Task: estimate the DFT (r2SCAN) result for a Si dangling bond (backed by three O) near the interface of nitrided SiO2 on Si0.75Ge0.25(110) strained to Si (6.1 angstroms inside the SiO2 (amorphous) from interface 1) (remark: one site in one model; one charge is only metastable; the same calculation in HSE06 missed its lab check).
Answer: transition level above valence band of Si0.75Ge0.25 (+1/0) -0.17 eV

Task: estimate the hybrid DFT (HSE06) result for interstitial H near the interface of HfO2/SiO2 on Si0.75Ge0.25(001) strained to Si (0.5 Å into the Si0.75Ge0.25 from interface 4, the lower (001) face of Si0.75Ge0.25 against SiO2, bonded to 1 Si at charge +1, bonded to 1 Si at charge -1) (remark: one site in one model; this method missed its lab check).
Answer: transition level above valence band of Si0.75Ge0.25 (+1/-1) 0.44 eV, transition level below conduction band of Si0.75Ge0.25 (+1/-1) 0.47 eV, transition level above valence band of amorphous HfO2 (+1/-1) 3.95 eV, transition level below conduction band of amorphous HfO2 (+1/-1) 1.61 eV, transition level above valence band of amorphous SiO2 (+1/-1) 4.52 eV and transition level below conduction band of amorphous SiO2 (+1/-1) 2.96 eV

Task: estimate the HISS result for a Ge vacancy near the interface of coherently strained Si0.75Ge0.25 on a Si(001) substrate (3.4 Å from interface 1 on the Si0.75Ge0.25 side, at a site with 2 Ge and 2 Si nearest neighbours) (remark: one site in one model; one charge is only metastable; the same calculation in HSE06 missed its lab check).
Answer: transition level above valence band of Si0.75Ge0.25 (+2/+1) -0.03 eV